Simulation summary

* ordered In0.5Ga0.5N in Cm, no. 8, (010) facet, 6.7 Å film: HSE06@PBE E_vac − E_VBM 6.20 eV
* β-germanium nitride in P6_3/m, no. 176, (0001) facet, 6.2 Å film: HSE06@PBE E_vac − E_VBM 7.06 eV
* Ba2PCl in R-3m, no. 166, (11-20) facet, 11.4 Å film: r2SCAN meta-GGA E_vac − E_VBM 3.01 eV
* Li2CaSiO4 in I-42m, (100) surface, 12.6 Å film: DFT (PBEsol) E_vac − E_VBM 6.90 eV
* B1 magnesium oxide, (110) facet, 13.5 Å film: HSEsol E_vac − E_VBM 5.82 eV [measured: MgO (Fm-3m): ionisation energy = 6.7 eV (MIES)]
* MgGeN2 in R3m, (11-20) surface, 8.0 Å film: r2SCAN+D3(BJ) E_vac − E_VBM 5.12 eV
* AlNbN2Br2 in Pm, no. 6, free-standing 2D crystal, 1 layer: PBE+D3(BJ) E_vac − E_VBM 5.50 eV
* SnGeSi in C2/m, no. 12, (100) facet, 18.6 Å film, hydrogen-capped: HSEsol E_vac − E_VBM 4.75 eV